formula & space group & functional & result \\
\hline
monoclinic potassium magnesium zinc selenide K₂MgZn₂Se₄ & C2/m & SevenNet-l3i5 (machine-learned potential) & shear modulus (VRH average) 12.56 GPa; polycrystalline Young's modulus (Hill) 32.49 GPa; max. Γ phonon freq. (computed cell) 247.9 1/cm; ν_VRH 0.293; polycrystalline longitudinal sound velocity 3.324 km/s; polycrystalline shear wave velocity 1.798 km/s \\
trigonal magnesium mercury zinc telluride MgHg₂Zn₃Te₆ & P3m1 & PET-OMAD-S+D3(BJ) (machine-learned potential) & shear modulus (VRH average) 13.90 GPa; polycrystalline Young's modulus (Hill) 38.00 GPa; single-crystal elastic constant C11 66.19 GPa; single-crystal elastic constant C12 41.23 GPa; single-crystal elastic constant C13 31.33 GPa; single-crystal elastic constant C33 87.48 GPa \\